Calculated properties

Crystal & Space group & Case & Method & Remark & Result \\
\hline
beta-Ga2O3 & C2/m & Mg on Ga's site next to a vacancy of Ga, on the Ga site with 4 O neighbours at a mean 1.84 Å and the Ga site with 4 O neighbours at a mean 1.84 Å, net spin 2 μB at charge +2 and 1 μB at charge +1 & HISS & the same atoms are lower as another defect; the host also self-traps holes; such values missed their lab check & vertical photoionization energy (hole release from charge +2) 2.78 eV \\
β-SiC & - & point defect Ag_Si, 3C polytype, charge +1, spin 1, about C3v symmetry, nucleus: Si with 4 C at 1.87 to 1.89 Å, 3.76 Å from the atom with the most spin, mean of 3 alike & DD-PBE0 on HSE06 geometries & the isotropic part lacks core polarization & isotropic ²⁹Si hyperfine coupling a -2.85 MHz; axial ²⁹Si hyperfine coupling b (A∥ = a + 2b) -0.31 MHz \\
amorphous-phase HfSiO4 & - & reaction Hf-O + CH3OH → Hf-OCH3 + H-O of one molecule with one Hf-O bond, cleavage of one 2 Å bond chosen for a low-lying transition state, between an attacked Hf bonded to 6 O and a leaving O bonded to 1 Si and 1 Hf with a bond angle of 164° & rev-vdW-DF2 on r²SCAN+rVV10 geometries & not checked against measurements; a learned potential made the glass; other bonds change too; the search is unsure in glasses with a metal & energy of the molecule beside the bond before it reacts (relative to the free gas and the empty glass) -0.70 eV \\
gaseous SnF2Br2 & - & name: dibromodifluorotin & binary-encounter-Bethe (BEB) theory on Hartree-Fock orbitals with an ωB97M-V threshold & this method missed its lab check & peak total electron-impact ionization cross section 11.4 Å² \\